| compound | space group | system | functional | remark | mean electron mass [electron masses] |
|---|---|---|---|---|---|
| Ga4P2AsSb | I-4 | - | r2SCAN | - | 0.10 |
| RhAlK2SeS3 | Cm | 2/2 superlattice | HSE06 | - | 1.10 |
| Mg2Zn2S2SeTe | Pm | 2 + 2 superlattice | r2SCAN | - | 0.22 |
| Nb2KCsN4 | F-43m | - | PBEsol | - | 0.33 |
| Ca4SrBaSeTe5 | C2/m | 2/2 superlattice | PBEsol | doubtful | 0.35 |
| AuLiS | Cmcm | - | TM | - | 0.48 |
| AgCuRb4P2 | C2/m | 1/1 superlattice | PBEsol | - | 0.44 |
| VBi2SbO8 | I-4 | 1/1 superlattice | r2SCAN | - | 2.36 |
| SrCaAg2P2 | P-3m1 | - | r2SCAN | doubtful | 0.98 |
| PtZrSSe3 | Cm | - | r2SCAN+D3(BJ) | - | 0.50 |
| CaSrNa2Sb2 | P-4m2 | 2/2 superlattice | r2SCAN | doubtful | 0.60 |
| VInO4-III | - | - | PBEsol | doubtful | 2.06 |
| AgYTe2 | P-3m1 | - | LDA | - | 0.48 |
| HgCN2 | R-3m | - | PBEsol | - | 0.51 |
| cubic CaGeO3 perovskite | - | - | LDA | - | 0.23 |
| Ir2TaScSb2 | Pmn2_1 | - | r2SCAN | - | 0.60 |